Calculated properties

(2×1)-reconstructed Si₀.₅Ge₀.₅(100) surface with one H bonded to each dimer atom and 3.3 HF per nm² added afterward, recoil ejection of SiF3 from the surface, kick along the outward normal to the group SiF3 as a whole, which has 1 Si-Ge bond to the surface and whose Si lies 1.40 Å below the highest atom, 1.22 nm² cell at 0 K, one trajectory after a recoil of 4.517 eV
functional: r²SCAN molecular dynamics
kinetic energy of the SiF3 along the normal (at 16.3 fs): 3.98 eV
kinetic energy of the SiF3 along the normal (at 34.3 fs): 3.03 eV
kinetic energy of the SiF3 along the normal (at 55.3 fs): 2.09 eV
kinetic energy of the SiF3 along the normal (at 80.8 fs): 1.28 eV
kinetic energy of the SiF3 along the normal (at 115.3 fs): 0.65 eV
kinetic energy of the SiF3 along the normal (at 164.8 fs): 0.33 eV